Within r2SCAN meta-GGA, RbMgSbI6 (P312) is found to have a mean atomic volume of 46.3 A^3/atom.